formula, space group, system, functional, remark, result
BaPdAs, P6̄m2, DFT-r2SCAN optimised crystal structure, r2SCAN+SOC + Boltzmann transport with a constant mean free path, "the same calculation in r2SCAN missed its lab check; without dispersion, so weakly bound layers or chains may lie too far apart; so anisotropic that a polycrystal's value can lie far from the mean", apparent carrier conc. n_Hall at 295 K (from magnitude of avg. R_H) 0.860 ×10²² cm⁻³; μ_H/λ at 295 K (mean free path λ in nm) 3.98 cm2/V·s
Ti₃AlC₂, P6₃/mmc, DFT-r2SCAN optimised crystal structure, HSE06 + Boltzmann transport with a constant mean free path, the same calculation in r2SCAN missed its lab check; so anisotropic that a polycrystal's value can lie far from the mean, apparent carrier conc. n_Hall at 295 K (from magnitude of avg. R_H) 1.79 ×10²² cm⁻³; μ_H/λ at 295 K (mean free path λ in nm) 1.73 cm2/V·s
antiperovskite Sc3AlC, Pm-3m, r2SCAN structure, PBEsol + Boltzmann transport with a constant mean free path, "the same calculation in r2SCAN missed its lab check; its Fermi surface is small, so slight doping could change this greatly", apparent carrier conc. n_Hall at 295 K (from magnitude of avg. R_H) 0.0677 ×10²² cm⁻³; μ_H/λ at 295 K (mean free path λ in nm) 5.00 cm2/V·s
CaCu₅, P6/mmm, DFT-r2SCAN optimised crystal structure, LAK + Boltzmann transport with a constant mean free path, the same calculation in r2SCAN missed its lab check, apparent carrier conc. n_Hall at 295 K (from magnitude of avg. R_H) 4.59 ×10²² cm⁻³; μ_H/λ at 295 K (mean free path λ in nm) 1.42 cm2/V·s
Cu3Au-type ZrIr₃, -, DFT-r2SCAN optimised crystal structure, HSE06 + Boltzmann transport with a constant mean free path, the same calculation in r2SCAN missed its lab check, apparent carrier conc. n_Hall at 295 K (from magnitude of avg. R_H) 2.69 ×10²² cm⁻³; μ_H/λ at 295 K (mean free path λ in nm) 2.46 cm2/V·s
LuNiC₂, Amm2, "crystal structure from r²SCAN, cell edges a, b, c in order of increasing length", r2SCAN + Boltzmann transport with a constant mean free path, this method missed its lab check; the lattice has imaginary phonons at 295 K in one or more functionals; so anisotropic that a polycrystal's value can lie far from the mean, apparent carrier conc. n_Hall at 295 K (from magnitude of avg. R_H) 0.801 ×10²² cm⁻³; μ_H/λ at 295 K (mean free path λ in nm) 3.70 cm2/V·s
Hf3Ni7, P-1, "r2SCAN structure, axes a < b < c", PBEsol + Boltzmann transport with a constant mean free path, the same calculation in r2SCAN missed its lab check, apparent carrier conc. n_Hall at 295 K (from magnitude of avg. R_H) 5.16 ×10²² cm⁻³; μ_H/λ at 295 K (mean free path λ in nm) 0.573 cm2/V·s
Mg₂Rh, I4/mmm, DFT-r2SCAN optimised crystal structure, HSE06 + Boltzmann transport with a constant mean free path, the same calculation in r2SCAN missed its lab check, apparent carrier conc. n_Hall at 295 K (from magnitude of avg. R_H) 3.87 ×10²² cm⁻³; μ_H/λ at 295 K (mean free path λ in nm) 1.23 cm2/V·s
SrPb₃, Pm3̄m, DFT-r2SCAN optimised crystal structure, LAK + Boltzmann transport with a constant mean free path, the same calculation in r2SCAN missed its lab check; the lattice has imaginary phonons at 295 K in one or more functionals, apparent carrier conc. n_Hall at 295 K (from magnitude of avg. R_H) 0.199 ×10²² cm⁻³; μ_H/λ at 295 K (mean free path λ in nm) 11.7 cm2/V·s
YCI, C2/m, r2SCAN-optimized geometry with lattice parameters b < a < c, r2SCAN + Boltzmann transport with a constant mean free path, "this method missed its lab check; without dispersion, so weakly bound layers or chains may lie too far apart; so anisotropic that a polycrystal's value can lie far from the mean; numerically unsure, as it hardly conducts in one direction", apparent carrier conc. n_Hall at 295 K (from magnitude of avg. R_H) 0.313 ×10²² cm⁻³
La₂Rh₇, R3̄m, DFT-r2SCAN optimised crystal structure, r2SCAN+SOC + Boltzmann transport with a constant mean free path, the same calculation in r2SCAN missed its lab check; so anisotropic that a polycrystal's value can lie far from the mean, apparent carrier conc. n_Hall at 295 K (from magnitude of avg. R_H) 5.47 ×10²² cm⁻³; μ_H/λ at 295 K (mean free path λ in nm) 0.779 cm2/V·s
TaReSi, P6̄2m, DFT-r2SCAN optimised crystal structure, r2SCAN+SOC + Boltzmann transport with a constant mean free path, the same calculation in r2SCAN missed its lab check; the mean Hall coefficient's sign depends on the scattering that is assumed; may not be converged, apparent carrier conc. n_Hall at 295 K (from magnitude of avg. R_H) 9.47 ×10²² cm⁻³; μ_H/λ at 295 K (mean free path λ in nm) 0.364 cm2/V·s